formula & case & functional & remark & binding energy (positive if bound) relative to interstitial F 4.8 Å into the amorphous SiO2 (Fermi level at the VBM of amorphous HfO2) [eV] & binding energy (positive if bound) relative to interstitial F 4.8 Å into the amorphous SiO2 (Fermi level at mid-gap of amorphous HfO2) [eV] & binding energy (positive if bound) relative to interstitial F 4.8 Å into the amorphous SiO2 (Fermi level at the CBM of amorphous HfO2) [eV] \\
\hline
an O vacancy with added F near the interface of amorphous HfO2 on amorphous SiO2 & 5.5 Å into the amorphous SiO2 from interface 1 & HSE06 hybrid DFT & one site in one model; not checked against measurements & 4.87 & 2.10 & -0.50 \\